With CCSD(T)//PBE0-D3(BJ), we obtain for the gas-phase reaction CuH → Cu + H (remark: not checked against measurements; the program warned about an electronic state) a bond dissociation enthalpy at 298 K of 277.0 kJ/mol.
With CCSD(T)//PBE0-D3(BJ), we obtain for the gas-phase reaction Cu(NEtMe) → Cu + NEtMe (remark: not checked against measurements; the program warned about an electronic state) a bond dissociation enthalpy at 298 K of 213.1 kJ/mol.